First-principles data

Within HSE06, the vacancy-manganese pair (Va_N–Mn_Ga) in alpha-gallium nitride (charge +1, spin 2, about Cs symmetry, nucleus: Ga with 4 N at 1.93 to 1.98 Å, 3.12 Å from the atom with the most spin, mean of 2 alike) (remark: the isotropic part lacks core polarization) is found to have a principal value of A(⁶⁹Ga) closest to zero of 8.24 MHz, an intermediate-magnitude principal value of the ⁶⁹Ga hyperfine tensor of 8.44 MHz and a largest-magnitude principal value of the ⁶⁹Ga hyperfine tensor of 10.2 MHz.